* MnTiF6 (P-1), -3% biaxial strain in the (010) plane: DFT-PBEsol net magnetization 0.00 μB/atom
* OsIn$_3$ (P4$_2$/mnm): r²SCANh computed lowest direct band-gap energy E$_{dir}$ 1.361 eV
* W$_2$TiMoS$_8$ (P3m1), -1.6% isotropic strain within the (0001) plane: r²SCAN+rVV10 volume 17.9 A^3/atom
* Zr$_5$Al$_3$ (I4/mcm), uniaxial strain ∥ [001]: -2.25%, transverse dimensions constant: BEEF-vdW computed electronic band gap 0.00 eV
* TiMoS2Se2 (P3m1), +1.5% uniaxial strain along [11-20]: rVV10 volume 20.7 A^3/atom
* Cu$_4$Hg$_2$SnGeSe$_8$ (Amm2): DFT (r2SCAN) longest Se–X distance (X = first-shell neighbor) 2.708 Å
* AgNiI$_4$ (C2): DFT (LDA) net magnetization 0.00 μB/atom
* Ti$_2$WP$_2$ (P4/mbm): WC (remark: doubtful: it includes the strain energy of another functional's geometry) ΔH$_f$ -0.95 eV per atom
* Co$_4$PtAl$_3$ (P4mm): DFT (r2SCAN) ΔH$_f$ -0.34 eV per atom
* WMo$_3$S$_2$Se$_6$ (P3m1): r²SCAN+SOC computed lowest direct band-gap energy E$_{dir}$ 0.773 eV
* Cu$_3$AsS$_3$Se (Aem2): DFT-PBEsol N(E) within ~0.4 eV of E$_F$ 0.325 states/eV per atom, relative energy E$_{rel}$ (reference: Cm ordering) 0.724 meV/atom
* hexagonal WO$_3$ (P6/mmm), +2.25% shear, axes [1$\bar{1}$00] and [0001]: AM05 (remark: doubtful) hole eff. mass (directional harmonic avg.) 1.839 m0